InGaZnO4 (amorphous, low density, 5.24 g/cm³), O atom (bonded to 2 Ga and 1 Zn at 1.84 to 2.14 Å), pristine, quenched model 2 by DFT-r2SCAN (remark: such values missed their lab check; a learned potential made the glass) => quadrupole coupling C_Q of ¹⁷O -5.55 MHz, field-gradient asymmetry η 0.50